Calculated properties

Formula & Space group & Theory & E_f [eV/atom] \\
\hline
B₃P₂Bi & P3m1 & r²SCAN & 0.18 \\
Zr-Ir-Au-Zn compound ZrIrAuZn & I4̄m2 & BEEF-vdW & -0.47 \\
Ga₂Al₂BAs₅ & R3m & PET-OMat-S (machine-learned potential) & -0.20 \\
ZnInAlO4 & Imma & r²SCAN & -2.25 \\
Ca₄TeSeF₄ & Cmmm & PET-MAD-S 1.6+D3(BJ) (machine-learned potential) & -3.41 \\
Al₄PAs₂Sb & P4̄m2 & GGA-PBEsol & -0.35 \\
SnPb₃Se₂Te₂ & R3m & rVV10 & -0.46 \\
HfPtSe3Te & P3m1 & optB88-vdW & -0.89 \\